First-principles data

Ti on Hf's site next to interstitial N in monoclinic HfO2 in P21/c was studied in PBE0 (remark: Ti_Hf–N_i can rearrange into a lower defect), where its transition level ε(3+/2+) measured from the VBM equals 1.88 eV, its transition level ε(2+/+) measured from the VBM equals 2.28 eV and its transition level ε(+/-) measured from the VBM equals 3.05 eV. The (10-10) face of PdCeAs in P63/mmc, #194 (half a plane of Ce termination above PdAs) was studied in r²SCAN, where its isotropic part of the surface stress tensor (positive for tension) equals -0.9 N/m. The (011) face of ZrPbO3 in Pbam, #55 (O termination above O and O) was studied in r²SCAN, where its computed surface gap equals 3.26 eV. Within r²SCAN, AgPtF6 in P-1 is found to have a ΔE_hull of 0.0 meV/atom, an energy of cohesion of 3.21 eV atom⁻¹, a density of 6.35 g/cm3 and a spin-orbit-corrected formation energy per atom of -1.499 eV atom⁻¹. A Ge self-interstitial (Ge_i) in Mg6GeO8 in Fm-3m, #225 was studied in DD-RSH-CAM (remark: further charges may be stable), where its transition level ε(4+/2+) measured from the VBM equals 5.01 eV, its transition level ε(4+/2+) measured down from the CBM equals 3.26 eV, its transition level ε(2+/0) measured from the VBM equals 6.83 eV and its transition level ε(2+/0) measured down from the CBM equals 1.45 eV. The random-alloy phase of B0.964Sb0.036N in P63/mmc, #194 was studied in HSE06 (remark: The cell didn't keep the structure that is given, since its atoms moved up to 1.2 Å from their sites, so its values are those of a distorted form), where its computed band-gap energy (incl. SOC) equals 4.61 eV. A F substitutional on O (F_O) in Ag2SeO3 in P21/c, #14 (atomic position 4e: 0.31, 0.22, 0.81) was studied in HSE06, where its transition level ε(+/-) measured from the VBM equals 2.27 eV and its transition level ε(+/-) measured down from the CBM equals 1.08 eV. Within r2SCAN with HSE06 band edges, a Ti substitutional on Nb (Ti_Nb) in fergusonite NbYO4 in C2/c, #15 (remark: further charges may be stable) is found to have a number of unpaired spins in charge state +2 of 1, a number of unpaired spins in charge state 0 of 1 and a number of unpaired spins in charge state -1 of 0.00.